Simulation summary

MoKCsOF$_5$ (space group Imm2) (biaxially strained by +2% in the (010) plane) was studied in SevenNet-l3i5 (machine-learned potential), where its E$_{strain}$ equals 0.478 meV atom⁻¹ and its average in-plane stress (tensile positive) equals 0.173 GPa.

Cu$_4$Pt$_5$Mo (space group P4/mmm) (biaxially strained by -2% in the (001) plane) was studied in SevenNet-0 (machine-learned potential), where its E$_{strain}$ equals 10.04 meV atom⁻¹ and its average in-plane stress (tensile positive) equals -5.877 GPa.

Within GFN1-xTB (tight binding), In5GaAl2N2P6 (space group Cm) (+2% uniaxial strain along [001]) is found to have an E$_{strain}$ of 2.193 meV atom⁻¹ and a tension-positive uniaxial stress of 1.637 GPa.

Within PET-OMAD-S (machine-learned potential), ZrTiSi4 (space group P-1) (+4.5% shear strain between [100] and [010]) is found to have an E$_{strain}$ of 6.678 meV atom⁻¹ and a shear stress component of 3.113 GPa.

Within r2SCAN, Ru$_2$CeCP (space group Cmcm) (biaxially strained by +2.25% in the (001) plane) is found to have an E$_{strain}$ of 15.32 meV atom⁻¹ and an average in-plane stress (tensile positive) of 7.175 GPa.

Ga$_2$AlMn$_3$Sc$_6$C$_3$ (space group C2/m) (-0.8% [100] uniaxial strain) was studied in MACE-MPA-0 (machine-learned potential), where its E$_{strain}$ equals 0.410 meV atom⁻¹ and its tension-positive uniaxial stress equals -1.083 GPa.

Within r2SCAN, α-quartz GeO$_2$ (space group P3$_1$21) (-3% [0001] uniaxial strain) is found to have an E$_{strain}$ of 4.190 meV atom⁻¹ and a tension-positive uniaxial stress of -3.091 GPa.

ordered CoGa$_{0.8}$Al$_{0.2}$ (space group P4/mmm) (+1.5% uniaxial deformation along [110], cell otherwise fixed) was studied in PET-OMat-S (machine-learned potential), where its E$_{strain}$ equals 2.322 meV atom⁻¹ and its tension-positive uniaxial stress equals 4.091 GPa.

Within PET-MAD-S 1.6 (machine-learned potential), foordite (Nb$_2$SnO$_6$) (-3.6% [100] uniaxial strain) is found to have an E$_{strain}$ of 6.726 meV atom⁻¹ and a tension-positive uniaxial stress of -4.589 GPa.

Within SevenNet-l3i5+D3(BJ) (machine-learned potential), orthorhombic ZnGeN$_2$ (space group Pna2$_1$) (+1.5% [100] uniaxial strain) is found to have an E$_{strain}$ of 1.875 meV atom⁻¹ and a tension-positive uniaxial stress of 3.507 GPa.

Within vdW-DF2, ordered Hg$_{0.6}$Zn$_{0.4}$Se (space group Cm) (+1% [100] uniaxial strain) is found to have an E$_{strain}$ of 0.429 meV atom⁻¹ and a tension-positive uniaxial stress of 0.480 GPa.

Within PBEsol, CuGaSnSe4 (space group I-4) (+2% biaxial strain in the (001) plane) is found to have an E$_{strain}$ of 2.958 meV atom⁻¹ and an average in-plane stress (tensile positive) of 1.001 GPa.

scheelite VScO$_4$ (biaxially strained by +0.5% in the (001) plane) was studied in SevenNet-l3i5 (machine-learned potential), where its E$_{strain}$ equals 0.510 meV atom⁻¹ and its average in-plane stress (tensile positive) equals 1.490 GPa.

Within PBEsol, RuCo2Ni (space group Cm) (+3% biaxial strain in the (010) plane) (remark: doubtful) is found to have an E$_{strain}$ of 25.10 meV atom⁻¹.

Within r2SCAN, Ga$_3$In$_3$P$_5$As (space group P3m1) (+2% uniaxial deformation along [1$\bar{1}$00], cell otherwise fixed) is found to have an E$_{strain}$ of 3.684 meV atom⁻¹ and a tension-positive uniaxial stress of 2.575 GPa.

Within SG4, KBa2BiO5 (space group Immm) (-1.5% biaxial strain in the (010) plane) is found to have an E$_{strain}$ of 4.825 meV atom⁻¹ and an average in-plane stress (tensile positive) of -2.624 GPa.

SnHfS$_2$Te$_2$ (space group P$\bar{3}$m1) (biaxially strained by +1% in the (0001) plane) was studied in r2SCAN+D3(BJ) (remark: doubtful), where its E$_{strain}$ equals 2.026 meV atom⁻¹.

Within r2SCAN, Ti$_2$Ca$_3$O$_7$ (space group Cmc2$_1$) (biaxially strained by -0.75% in the (001) plane) is found to have an E$_{strain}$ of 1.385 meV atom⁻¹ and an average in-plane stress (tensile positive) of -2.168 GPa.

Within Stillinger-Weber (force field), Cd$_7$STe$_6$ (space group R3m) (biaxially strained by +0.5% in the (0001) plane) is found to have an E$_{strain}$ of 0.439 meV atom⁻¹ and an average in-plane stress (tensile positive) of 0.447 GPa.

Within PBEsol, Lu$_2$YLa$_3$O$_9$ (space group P3m1) (biaxially strained by -3% in the (10$\bar{1}$0) plane) is found to have an E$_{strain}$ of 8.778 meV atom⁻¹ and an average in-plane stress (tensile positive) of -3.349 GPa.

Within PET-OMat-S (machine-learned potential), GaFe$_6$Ge (space group P$\bar{6}$m2) (-3% biaxial (0001) strain at constant perpendicular cell length) is found to have an E$_{strain}$ of 23.87 meV atom⁻¹ and an average in-plane stress (tensile positive) of -9.581 GPa.

NiAs-type NbS (space group P63/mmc) (+3% uniaxial strain along [1-100]) was studied in PET-MAD-S 1.6 (machine-learned potential), where its E$_{strain}$ equals 6.868 meV atom⁻¹ and its tension-positive uniaxial stress equals 4.742 GPa.

Zr$_5$RuN$_5$ (space group C2/m) (+1.5% [100] uniaxial strain) was studied in PBEsol (remark: doubtful), where its E$_{strain}$ equals 1.724 meV atom⁻¹.

Within PBEsol, CsSbTe$_2$ (space group R3m) (sheared by +2.4% between the [0001] and [11$\bar{2}$0] axes) is found to have an E$_{strain}$ of 1.194 meV atom⁻¹ and a shear stress component of 0.414 GPa.